## m-hafnium oxide, defect pair of interstitial hydrogen and a lanthanum-for-hafnium substitution, total magnetic moment 0 μB for q = 0 and 1 μB for q = -1
HISS results
remark: one charge is never the lowest (negative U); such values missed their lab check
vertical photoionization energy (electron release from charge -1): 1.33 eV

## beta-Si3N4 (P63/m), interstitial Ti, net spin 2 μB at charge 0 and 1 μB at charge -1, in a metastable form at charge -1
HSE06 results
remark: one charge is never the lowest (negative U); such energies were too low in their lab check
vertical photoionization energy (electron release from charge -1): 0.91 eV
vertical emission energy if radiative (hole capture at charge -1): 4.85 eV

## β-gallium oxide (C2/m), interstitial carbon, total spin moment of 1 μB in the +1 charge state and 0 μB in the 0 charge state, with a metastable structure in the +1 charge state
HSE06 results
remark: one charge is never the lowest (negative U); such energies were too low in their lab check
vertical photoionization energy (electron release from charge 0): 2.59 eV

## m-zirconia, sulfur-for-oxygen substitution, oxygen site having 3 zirconium neighbours, mean distance 2.09 Å, excess of spin-up over spin-down worth 0 μB at charge 0 and 1 μB at charge -1
HSE06 results
remark: such energies were too low in their lab check
vertical photoionization energy (electron release from charge -1): 0.99 eV